Computed values

According to ωB97X-D3(BJ), the gas-phase reaction IrCl(CO)3 + CH3OH → Ir(CH3O)(CO)3 + HCl has an Ir-O bond length in the first product (bond formed by the reaction) of 1.97 angstrom, an Ir-O Mayer BO (bond formed, product 1) of 0.71, a Hirshfeld atomic charge of iridium in product 1 of 0.04 e, a newly formed H–Cl bond distance in product 2 of 1.28 angstrom and a Mayer bond order of the new H-Cl bond in the second product of 0.99.
According to ωB97X-D3(BJ), gaseous IrOF (name: fluorooxoiridium) has a R_Ir–O of 1.636 angstrom, a R_Ir–F of 1.808 angstrom and a F–Ir–O angle of 180 deg.
At the ωB97X-D3(BJ) level, the transition state of the gas-phase ligand exchange Ir(acac)(CO)2 + BCl3 → IrCl(CO)2 + BCl2OC(CH3)(CHC(CH3)(O)) (singlet path, step 1 of 2; acac: acetylacetonate) shows a r(Ir–O) of the scissile bond of 2.09 angstrom, a MBO of the Ir–O bond that breaks in the reaction of 0.44, a r(B–Cl) of the scissile bond of 1.90 angstrom, a MBO of the B–Cl bond that breaks in the reaction of 0.93, a r_Ir–Cl (bond formed during the reaction) of 2.65 angstrom and an Ir-Cl MBO (bond formed on reaction) of 0.33.
According to ωB97X-D3(BJ), the transition state of the gas-phase ligand exchange Ir(acac)(CO)2 + Si2H6 → IrH(CO)2 + CH3C(O)CHC(CH3)OSiH2SiH3 (singlet path, step 1 of 2; acac: acetylacetonate) has a r(Ir–O) of the scissile bond of 2.07 angstrom, a MBO of the Ir–O bond that breaks in the reaction of 0.74, a r(Si–H) of the scissile bond of 1.65 angstrom, a MBO of the Si–H bond that breaks in the reaction of 0.66, a r_Ir–H (bond formed during the reaction) of 1.74 angstrom and an Ir-H MBO (bond formed on reaction) of 0.34.
According to ωB97X-D3(BJ), an intermediate of the gas-phase silylation Ir(acac)(CO)2 + Si2H6 → Ir(SiH3)(CO)2 + SiH3OC(CH3)(CHC(CH3)(O)) (singlet, whose only reacting bonds are the old Ir-O and the new Ir-Si; acac: acetylacetonate) has a r(Ir–O) of the scissile bond of 2.07 angstrom, a MBO of the Ir–O bond that breaks in the reaction of 0.75, a scissile Si–Si bond distance of 3.14 angstrom, a Mayer bond index of the scissile Si–Si bond of 0.13, a r_Ir–Si (bond formed during the reaction) of 2.40 angstrom and an Ir-Si MBO (bond formed on reaction) of 0.82.
At the ωB97X-D3(BJ) level, the reactant complex of the gas-phase ligand exchange Ir(acac)(CO)2 + AlI3 → IrI(CO)2 + Al(acac)I2 (singlet; acac: acetylacetonate) shows a r(Ir–O) of the scissile bond of 2.10 angstrom, a MBO of the Ir–O bond that breaks in the reaction of 0.62, a r(Al–I) of the scissile bond of 2.49 angstrom, a MBO of the Al–I bond that breaks in the reaction of 1.05, a r_Ir–I (bond formed during the reaction) of 3.14 angstrom and an Ir-I MBO (bond formed on reaction) of 0.16.
At the ωB97X-D3(BJ) level, gaseous IrO2Br⁺ (doublet, cation of: bromodioxoiridium) shows a distance from central Ir to ligand O of 1.652 angstrom, a R_Ir–Br of 2.265 angstrom, a Br–Ir–O angle of 114 deg and an O–Ir–O angle of 132 deg.
At the ωB97X-D3(BJ) level, the gas-phase protolysis IrF6 + HCOOH → Ir(HCOO)F5 + HF shows an Ir-O bond length in the first product (bond formed by the reaction) of 2.03 angstrom, an Ir-O Mayer BO (bond formed, product 1) of 0.60, a Hirshfeld atomic charge of iridium in product 1 of 0.71 e, a newly formed H–F bond distance in product 2 of 0.93 angstrom and a Mayer bond order of the new H-F bond in the second product of 0.97.